First-principles data

Compound & System & Theory & Remark & Result \\
\hline
third transition state in the aqueous cleavage of the Si-Ge bond of Si(GeH3)(OH)2-GeH3 (a cluster model of SiGe) by HF2⁻ with NH4⁺ & 3 further explicit waters, etchant at 1 mol/L, its parts already together, associative path; at this point: 3 H transfers & ωB97M-V/SMD//B3LYP-D4 & - & IAO net charge q(Si) of the central atom 1.59 e; IAO partial charge of the leaving germanium atom -0.12 e \\
amorphous Ga-Zn-O with Ga:Zn = 1:5 & O atom (neighbours Zn at 1.94 Å (which has 4 O), Zn at 1.97 Å (3 O), Zn at 2.04 Å (4 O), Zn at 2.06 Å (4 O); 3.19 Å from the defect) at an O vacancy holding one H (charge 0; as H on metal; the missing O was bonded to 4 Zn; nearest metals Zn at 1.9 Å, Zn at 1.9 Å, Zn at 1.9 Å, Zn at 2.7 Å and Zn at 2.9 Å) & HSE06 on r2SCAN geometries & not checked against measurements; a learned potential made the glass; it may ionize in a larger cell; this form is never the stable one in HSE06 & ¹⁷O isotropic hyperfine coupling constant -42.2 MHz; ¹⁷O HFC tensor principal value of least magnitude -34.5 MHz; oxygen-17 principal hyperfine parameter A of intermediate magnitude -34.7 MHz; largest-magnitude ¹⁷O A-tensor principal component -57.6 MHz \\
bare Ir(111) & surface Ir atom (bonded to 9 Ir, and to Si of the adsorbate; 0.1 Å above the adsorbate-free surface's top heavy atom) beside reacted SiMe2Cl2 (split into C2H6ClSi (on Ir) and Cl (on Ir)), coverage 0.98 per nm² & r2SCAN ΔSCF on r2SCAN+rVV10 geometries & its lab check passed, but had no case like this; other products may be lower & Ir 4f7/2 binding energy (referenced to the Fermi level, calibrated to one measured line) 60.48 eV; iridium 4f7/2 core-electron binding energy shift (ΔCEBE) from the same level in the substrate -0.33 eV; initial-state component of the Ir 4f7/2 binding energy shift with respect to the substrate line -0.54 eV; Ir 4f7/2 XPS shift due to final-state effects, measured from the substrate's own peak 0.21 eV \\
amorphous In-Ga-Zn oxide (In:Ga:Zn = 10:1:1) & O atom (bonded to 3 In and 1 Ga; 2.51 Å from the defect) at interstitial H (charge -1; as H on metal; nearest metals In at 1.9 Å, In at 2.0 Å, Ga at 2.8 Å, Ga at 3.0 Å and In at 3.1 Å) & r²SCAN & not checked against measurements; a learned potential made the glass; usually not the lowest form at this charge; without the cell's charged background, about 0.2 eV higher per unit of positive charge; with the core hole its sign may differ & O 1s binding energy shift without final-state effects, relative to the O average in the defect-free film 0.13 eV; ΔEB(O 1s, initial state) with respect to the same site in the defect-free cell -0.03 eV \\